formula  space group  case  method  remark  result
InGaAl₂O₆  R3  -  PBEsol+D3(BJ)  -  electron effective mass 0.31 mₑ
lanarkite (Pb₂SO₅)  -  -  r²SCAN  -  electron effective mass 0.59 mₑ
CdP4  P21/c  (010) surface, 5.1 Å film  PET-OMat-S+D3(BJ) (machine-learned potential)  doubtful: the cells may differ in a second way, such as a distortion that only some of them made, so their differences needn't come from the stated change  surface energy per unit area 1.06 J m-2
(112̄0) CuAl₃ surface  R3̄m  5.7 Å thick film  PBEsol  -  electronic DOS in a window of about ±0.2 eV centered on the Fermi energy 0.409 states/eV per atom
WSSe  Imm2  sheet, 2 layers  LDA  -  CBM depth below vacuum 4.09 eV
wurtzite magnesium telluride  -  point defect P_Te, substituted fraction x = 1/18  MACE-MPA-0 (machine-learned potential)  -  substitution energy E_sub 0.76 eV
BeZn₅O₆  P31m  -  PBE  -  hole eff. mass (directional harmonic avg.) 0.674 mₑ; G_Hill 50.94 GPa; Hill Young's modulus E_H 136.2 GPa; highest zone-center phonon frequency of the computed cell 666.6 cm^-1; mixing energy relative to BeO and ZnO in the P63mc structure 29.94 meV/atom; Hill-averaged Poisson ratio 0.337
Cd4SeTe3  Pm  In substituting for Cd (site 2 of 4), 1 in 16  r²SCAN  -  substitution energy E_sub 0.90 eV